NiZnC6N6 (Fm-3m)
functional: GGA-PBEsol
Poisson's ratio (Hill average): 0.393
longitudinal speed of sound in a polycrystal: 6.595 km/s
transverse speed of sound in a polycrystal: 2.772 km/s
elastic Debye temperature: 348.5 K

TaPb2 (Fddd), uniaxial strain ∥ [010]: +3%, transverse dimensions constant
functional: r²SCAN
mean distance to the nearest neighbour: 2.996 Å
shortest distance from Pb to its first shell of neighbours: 2.965 Å
longest distance from Pb to its first shell of neighbours: 3.809 Å

Sr2FeMoSe6 (Fm-3m)
functional: LDA
theoretical band gap: 0.00 eV

BaPtSi (P213)
functional: optB88-vdW
density of states within about 0.4 eV of the Fermi level: 0.302 states/eV per atom

PSiF7 (P-1)
functional: evGW0@PBEsol
theoretical smallest direct gap: 7.701 eV

Ag3Sn5 (Pmmm)
functional: AM05
volume: 22.7 Å³/atom

Zr6RuRh (I4/mmm), under biaxial strain of -2.4% in the (001) plane
functional: r2SCAN+rVV10
density of states within about 0.2 eV of the Fermi level: 0.893 states/eV per atom
energy relative to the unstrained cell: 14.71 meV/atom
mean in-plane stress, positive in tension: -4.648 GPa

MoNi7 (Fm-3m), under biaxial strain of -1.5% in the (001) plane
functional: r²SCAN
density of states within about 0.2 eV of the Fermi level: 1.031 states/eV per atom
spin polarisation near the Fermi level: -32.72 %
largest spin moment on one atom: 0.899 μB
energy relative to the unstrained cell: 4.221 meV/atom
mean in-plane stress, positive in tension: -4.113 GPa

Hf2ZrTiN4 (C2/m)
functional: WC
density of states within about 0.2 eV of the Fermi level: 0.366 states/eV per atom

Li3GaH6 (C2/m)
functional: PET-OMat-S (machine-learned potential)
bulk modulus: 37 GPa

Al2GaP2As (I4mm), +1.5% biaxial strain in the (110) plane
functional: HSE
density of states within about 0.2 eV of the Fermi level: 0.319 states/eV per atom

Ag3ClI2 (Imm2)
functional: GW (G0W0 from PBEsol)
theoretical band gap: 2.28 eV